## Tl3Sm2ErSe6 [C2/m]
r2SCAN+rVV10 results
formation energy: -1.60 eV per atom

## MgZn2Ti3O8 [C2/m]
r2SCAN+U results
Vzz at the Mg nucleus: -0.46 ×10²¹ V/m²
magnesium electric field gradient (EFG) asymmetry parameter: 0.56
unsigned quadrupole coupling constant (QCC) of Mg: 2.20 MHz
highest Mg NQR frequency: 0.627 MHz
Vzz at the Zn nucleus: -1.20 ×10²¹ V/m²
zinc electric field gradient (EFG) asymmetry parameter: 0.73